Calculated properties

crystal  system  method  remark  internuclear distance r between the attacked hafnium and the leaving oxygen [Å]  r(Hf_attacked–Br_molecule) [Å]  separation between the incoming molecule's Br and the transferred H [Å]  O(leaving)–H(transferred) distance [Å]
glassy HfSiO$_4$  reaction Hf-O + HBr → Hf-Br + H-O of one molecule with one Hf-O bond, product structure, from one representative bond of length 2.02 Å between the attacked Hf (bound to 6 O) and the departing O (bound to 3 Hf, at 113° and 147° to the bond)  r²SCAN+rVV10  a learned potential made the glass; other bonds change too; the molecule splits at another bond first; the attacked bond doesn't fully break  2.11  2.74  4.52  0.99